Computed values

DFT-r2SCAN predicts that a-Al₀.₆₅Si₀.₁₃Hf₀.₁₂Sr₀.₁O₁.₅₇₅ (remark: a learned potential made the glass) has a static dielectric constant of 9.77.
DFT-r2SCAN predicts that B₁₆Co₃₈Fe₄₆ metallic glass (remark: a learned potential made the glass) has a density of 7.849 g/cm³, a mean coordination of 12.4, a mean bond length of 2.476 Å and a formation energy of 0.0207 eV/atom.
DFT-r2SCAN predicts that a-In₀.₄₅Sn₀.₃₂Ga₀.₂₃O₁.₆₆ (remark: a learned potential made the glass) has a static dielectric constant of 14.1.
DFT-r2SCAN predicts that a-Nb₀.₅Zr₀.₅O₂.₂₅ (remark: a learned potential made the glass) has a static dielectric constant of 22.4.
r²SCAN+D3 gives a-Ga₈Ge₃₄Te₅₈ (remark: a learned potential made the glass) a formation energy of -0.0150 eV/atom.
r²SCAN+D3 gives a-As₂₄Sb₁₀Se₆₆ (remark: a learned potential made the glass) a calculated gap without tail states of 1.59 eV.
DFT-r2SCAN predicts that a-Al₀.₇Nb₀.₂₄La₀.₀₆O₁.₇₄ (remark: a learned potential made the glass) has a static dielectric constant of 11.9.
r²SCAN with HSE06's shift predicts that amorphous Ta78Ti17Hf5 oxide (remark: a learned potential made the glass) has a calculated Tauc gap of 4.49 eV and a refractive index at 633 nm of 2.129.